Formula & Space group & System & measured & Method & Remark & Result \\
\hline
MgSiO$_3$ post-perovskite & - & -1.2% strain applied along the [100] axis & unstrained MgSiO3 (enstatite): refractive index 1.66 (at 589 nm, single listed value) & HSE06+BSE & - & binding energy of the lowest zero-momentum exciton 0.511 eV; energy of the first bright exciton 6.700 eV; index of refraction at 589 nm (excitons included) 1.806 \\
Zn$_4$HgS$_4$Te & Cm & - & - & MS1 & - & harmonic average of the effective mass of holes over crystal directions 0.442 m₀ \\
Bi$_2$Au$_2$Sn & P3m1 & - & - & OFR2 & doubtful: it includes the strain energy of another functional's geometry & ΔH$_f$ 0.03 eV atom⁻¹ \\
NbPt4Se8Te2 & P3m1 & at 2 GPa & - & r2SCAN+D3(BJ) & - & average volume per atom 21.2 Å^3/atom \\
Pt$_2$GaS$_3$ & Cm & - & - & MACE-MPA-0 (machine-learned potential) & - & average volume per atom 18.9 Å^3/atom \\
TaFe$_4$Cd & F-43m & - & - & PBEsol+SOC & - & net magnetic moment μ 1.07 μB per atom \\
CH$_4$N$_2$S & P2$_1$2$_1$2 & at p = 0.5 GPa & - & HSE06+D3 & doubtful & harmonic average of the effective mass of holes over crystal directions 1.695 m₀ \\
BeHg3SeTe3 & Amm2 & - & - & HSE & - & threshold energy for strong absorption (10 per micrometer) 2.072 eV; reflectance (589 nm) 32.16 %; refractive index n (λ = 589 nm) 3.545; imaginary refractive index (589 nm) 0.494; refractive index n (λ = 193 nm) 1.992; imaginary refractive index (193 nm) 1.861 \\
Nb$_2$RuIrO$_8$ & Imm2 & (001)-plane biaxial strain: +0.5% & - & MACE-MPA-0 (machine-learned potential) & - & average volume per atom 11.7 Å^3/atom \\
MnTiF$_6$ & P-1 & - & - & BLYP & - & highest spin moment of any atom 4.519 Bohr magnetons \\
CaHf2Pt3 & P4/mmm & - & - & PET-OMat-S (machine-learned potential) & - & ΔH$_f$ -1.04 eV atom⁻¹ \\
TiZnIn & P63/mmc & - & - & r²SCAN & - & ΔH$_f$ -0.17 eV atom⁻¹ \\
In$_4$S$_4$TeSe & Cm & - & - & PET-MAD-S 1.6+D3(BJ) (machine-learned potential) & without LO-TO splitting & highest-frequency Γ mode without LO–TO splitting 312 1/cm \\
ordered Cd$_{0.5}$Zn$_{0.5}$S & P3m1 & - & - & r²SCAN & - & lattice parameter a 3.968 angstrom; c-axis lattice parameter 26.35 angstrom; crystal density 4.473 g/cm^3; average nearest-neighbour interatomic distance 2.397 angstrom \\
Mg2SSeTe6Zn6 & Cm & - & - & r²SCAN & - & harmonic average of the effective mass of holes over crystal directions 0.286 m₀ \\
Mg$_2$CdZnS$_4$ & P3m1 & (0001)-plane biaxial strain: +2.4% & - & GGA-PBEsol & - & harmonic average of the effective mass of holes over crystal directions 0.640 m₀; strain energy 7.808 meV per atom; direction-averaged in-plane stress σ$_{ip}$ (positive for tension) 2.399 GPa \\